First-principles data

r²SCAN run on cubic ScMg₃Pd₂ intermetallic in Fd3̄m finished: Mg NQCC (absolute value) = 8.18 MHz, max. NQR freq. (Mg) = 2.38 MHz, principal EFG component Vzz at the Pd site = -5.63 ×10²¹ V/m², asymmetry parameter of the electric field gradient at Pd = 0.00, Pd NQCC (absolute value) = 89.8 MHz, max. NQR freq. (Pd) = 26.9 MHz